| Crystal | Space group | Theory | Result |
|---|---|---|---|
| LaZn3P3 (lanthanum zinc phosphide) | Pnma | DFT (r2SCAN) | electron occupation of the 5d subshell per lanthanum atom 2.0; electron occupation of the 4f subshell per lanthanum atom 0.2; occupied La 4f band centre relative to the VBM -1.78 eV; electron occupation of the 3d subshell per zinc atom 10; occupied Zn 3d band centre relative to the VBM -7.34 eV; electron occupation of the 3p subshell per phosphorus atom 4.4 |
| Ca4MgAu | F-43m | DFT (r2SCAN) | DOS at EF with SOC 0.93 per eV per atom |
| MgSn2Br6 (magnesium tin bromide) | C2/m | r²SCAN+rVV10 | b-axis electron effective mass 0.35 m₀; electron effective mass at 5° from the normal to the ab plane 0.67 m₀; electron effective mass me* at 5° from a 1.6 m₀ |
| Y-Nb-Rh compound Y2NbRh3 | R-3m | DFT (r2SCAN) | Fermi-level density of states 0.47 per eV per atom |
| La-Pd-Al compound LaPd8Al4 | I4/mmm | DFT (r2SCAN) | shear modulus μ 49.8 GPa; Young's modulus of elasticity 134 GPa; Poisson's coefficient ν 0.34; ρ_calc 8.74 g/cm^3; K 143 GPa; universal anisotropy 0.39 |
| Ag9GaS6 (silver gallium sulfide) | P1 | DFT (r2SCAN) | hole effective mass at 19° from [110] 0.97 m₀; hole effective mass at 5° from [1−10] 1.4 m₀; valence-band hole effective mass at an angle of 18° to the reciprocal axis c* 2.0 m₀ |
| Zn2SiO5 | Imm2 | DFT (r2SCAN) | cell volume per atom 13.6 Å³/atom |
| Sr2Cu3AgP4 (strontium copper silver phosphide) | P-4m2 | DFT (r2SCAN) | Fermi-level density of states 0.38 per eV per atom |
| NbNi14Ge (niobium nickel germanide) | P4/mmm | DFT (r2SCAN) | ΔHf -0.08 eV per atom |
| Ce2Pa2O7 (cerium protactinium oxide) | Fd-3m | DFT (r2SCAN) | average volume of cerium atoms by Bader partitioning 17.3 Å³; average volume of protactinium atoms by Bader partitioning 18.8 Å³; average volume of oxygen atoms by Bader partitioning 13.6 Å³ |
| HgZn2In2Cl6 (mercury zinc indium chloride) | P-1 | r²SCAN+rVV10 | electron occupation of the 5p subshell per indium atom 1.0; electron occupation of the 3p subshell per chlorine atom 5.6; occupied Cl 3p band centre relative to the VBM -3.69 eV |
| Y2WO3(SeO3)3 | P-1 | DFT (r2SCAN) | distance between the nearest selenium and oxygen atoms 1.67 Å; distance between the nearest tungsten and oxygen atoms 1.76 Å; distance between the nearest yttrium and oxygen atoms 2.27 Å |
| V-Rh-Ir compound VRh6Ir2 | C2/m | DFT (r2SCAN) | ΔHf -0.18 eV per atom |
| Hf-Mn-Ru compound Hf4MnRu3 | Pmmm | DFT (r2SCAN) | cell volume per atom 16.5 Å³/atom |
| Zr2NiGe (zirconium nickel germanide) | P2_1/m | DFT (r2SCAN) | Bader partial charge averaged over Zr sites 1.48 e; Bader partial charge averaged over Ni sites -1.47 e; Bader partial charge averaged over Ge sites -1.48 e |
| PrRh2Si2 (praseodymium rhodium silicide) | I4/mmm | DFT (r2SCAN) | interband contribution to ε2 at 0.5 eV 44; interband contribution to ε2 at 0.75 eV 41; interband contribution to ε2 at 1 eV 31; interband contribution to ε2 at 1.25 eV 24; interband contribution to ε2 at 1.5 eV 20; interband contribution to ε2 at 2 eV 15 |
| Ca2CeThN4 (calcium cerium thorium nitride) | P2/m | DFT (r2SCAN) | electron occupation of the 5d subshell per cerium atom 1.8; occupied Ce 5d band centre relative to the VBM -1.87 eV; electron occupation of the 4f subshell per cerium atom 0.9; occupied Ce 4f band centre relative to the VBM -0.83 eV; electron occupation of the 6d subshell per thorium atom 1.9; occupied Th 6d band centre relative to the VBM -1.92 eV |
| NiCoF4 (nickel cobalt fluoride) | Cmmm | r²SCAN+U | magnetic moment at the Ni site -1.75 Bohr magnetons; magnetic moment at the Co site 2.64 Bohr magnetons |
| InSe3 (indium selenide) | P1 | r²SCAN+rVV10 | Bader partial charge averaged over In sites 1.11 e; Bader partial charge averaged over Se sites -0.37 e |
| Ti-Ta-Sn compound TiTa6Sn | Amm2 | DFT (r2SCAN) | μ0M 0.036 T; spin polarization at the Fermi level 5 % |
| Ru3AlGe2 (ruthenium aluminum germanide) | P4/mmm | DFT (r2SCAN) | C11 434 GPa; C12 134 GPa; C13 131 GPa; C33 433 GPa; C44 48.6 GPa; C66 78.0 GPa |
| brownmillerite-type Ca2MnFeO5 | - | r²SCAN+U | average volume of calcium atoms by Bader partitioning 11.6 Å³; average volume of manganese atoms by Bader partitioning 7.6 Å³; average volume of iron atoms by Bader partitioning 10.0 Å³; average volume of oxygen atoms by Bader partitioning 14.0 Å³ |
| Ca3Nd2PuN6 (calcium neodymium plutonium nitride) | C2/m | DFT (r2SCAN) | effective density of states in the valence band at room temperature 4.3e+19 per cm³; energy offset ΔE to the next same-spin valence band 0.70 eV; magnitude of the VBM offset between spin channels 0.91 eV |
| Co5V2O8(OH)4 | C2/m | r²SCAN+U | net spin moment 0.13 μB per atom |